## Sc6SnSiO2 (space group Fm-3m)
DFT-LDA results
mean density of states in a window of roughly ±0.4 eV centred on EF: 0.875 states/eV per atom
highest Gamma-point phonon wavenumber of the calculated cell: 523.9 cm⁻¹

## TaNiB4 (space group Cmmm)
GGA-PBEsol results
mean density of states in a window of roughly ±0.4 eV centred on EF: 0.349 states/eV per atom
arithmetic mean of the Voigt and Reuss shear moduli: 132.2 GPa
Hill-averaged Young's modulus: 343.6 GPa
Poisson's ratio (Voigt–Reuss–Hill average): 0.300
vL (polycrystal): 6.999 km/s
transverse elastic wave velocity in the polycrystal: 3.742 km/s

## BaSrCuO2Se (space group I4/mmm), +1.5% biaxial strain in the (001) plane
GGA-PBEsol results
mean density of states in a window of roughly ±0.4 eV centred on EF: 0.389 states/eV per atom
strain energy per atom: 5.266 meV/atom
direction-averaged in-plane stress σip (positive for tension): 2.889 GPa

## C2 Ta1 Ti1 (space group #99)
DFT-LDA results
mean density of states in a window of roughly ±0.4 eV centred on EF: 0.299 states/eV per atom

## Al2 In1 P3 (space group #182), under biaxial strain of -1.2% in the (10-10) plane
GGA-PBEsol results
mean density of states in a window of roughly ±0.4 eV centred on EF: 0.299 states/eV per atom
strain energy per atom: 1.750 meV/atom
direction-averaged in-plane stress σip (positive for tension): -1.605 GPa

## Pd3 Sc2 V1 (space group #10)
PBEsol+SOC results
mean density of states in a window of roughly ±0.4 eV centred on EF: 0.908 states/eV per atom
maximum site-projected spin moment: 2.179 Bohr magnetons
largest magnitude of the atomic orbital moment μL: 0.016 Bohr magnetons

## Ni2 Pd1 Se4 (space group #65)
r²SCAN+rVV10 results
mean density of states in a window of roughly ±0.4 eV centred on EF: 0.619 states/eV per atom

## Si1 Zr3 (space group #223)
HSE results
mean density of states in a window of roughly ±0.4 eV centred on EF: 0.988 states/eV per atom

## Au2 Zn1 (space group #12)
GGA-PBEsol results
mean density of states in a window of roughly ±0.4 eV centred on EF: 0.271 states/eV per atom
highest Gamma-point phonon wavenumber of the calculated cell: 179.9 cm⁻¹

## Cd1 Mg1 Sr10 (space group #139), lattice fixed to that of Ca10MgCd
r²SCAN results
mean density of states in a window of roughly ±0.4 eV centred on EF: 1.039 states/eV per atom

## Ag2 Au2 Ca2 Ge3 Si1 (space group #5)
DFT-LDA results
mean density of states in a window of roughly ±0.4 eV centred on EF: 0.302 states/eV per atom

## Sc6InGa2S3 (space group C2/m)
OFR2 results
mean density of states in a window of roughly ±0.4 eV centred on EF: 0.436 states/eV per atom
energy of mixing ΔE_mix (reference states: Sc2InS and Sc2GaS, both in space group R-3m): 20.58 meV/atom